Calculated properties

compound  symmetry  theory  remark  ΔH$_{mix}$ relative to ZnTe (I4/m) and CdTe (I4/m) [meV per atom]
ordered Zn$_{0.25}$Cd$_{0.75}$Te  P1  r2SCAN  doubtful: it includes the strain energy of another functional's geometry  6.919